formula  case  functional  remark  result
V_O–2H complex near the interface of a-SiO2 on a-InGaZnO4  1.3 Å into the amorphous InGaZnO4 from interface 1  TASK  one site in one model; the glass itself may hold the carrier; the passivant doesn't stay bonded at the defect; includes a wider rearrangement of the stack; an unsure charge correction; the same calculation in HSE06 missed its lab check  transition level above valence band of amorphous InGaZnO4 (+4/+2) 1.57 eV
missing O atom near the interface of amorphous Al2O3 with amorphous InGaZnO4  6.4 Å into the amorphous InGaZnO4 from interface 1, at a site bonded to 2 In + 2 Zn  TASK  one site in one model; one charge is only metastable; the glass itself may hold the carrier; the defect moves or rebonds away from this site; not converged with the cell's size; a lower structure may be missing; the same calculation in HSE06 missed its lab check  transition level above valence band of amorphous InGaZnO4 (+2/+1) 3.26 eV